Calculated properties

dihafnium nitride (I4$_1$/amd)
functional: SevenNet-0 (machine-learned potential)
lowest Γ-point phonon frequency excluding acoustic modes (imaginary reported as negative): 90.39 1/cm

Ca$_2$Rh$_3$Cd (R-3m)
functional: r2SCAN+D3(BJ)
cell volume per atom: 19 Å³/atom